Calculated properties

Within hybrid DFT (HSE06), the Ba5Mg (100) surface [C2/m, monoclinic] (13.6 Å film) is found to have a workfunction of 2.4 eV. Within DFT (PBEsol), ordered Ba2.5Sr0.5Lu2O5Te [I4mm, tetragonal] (remark: doubtful) is found to have a direction-averaged hole mass m_h (harmonic mean) of 0.634 m₀. A Pb_{Ni} center in B20 nickel monosilicide [P2_13, cubic] (6.25% Pb) was studied in DFT (r2SCAN), where its electronic density of states near the Fermi level (within about 0.4 eV) equals 0.322 states/eV per atom. Within hybrid DFT (HSE06), a Eu_{Ca} center in Ca2RuZn3 [R-3m, rhombohedral] (1 in 8) is found to have an energy of substitution of 0.3 eV.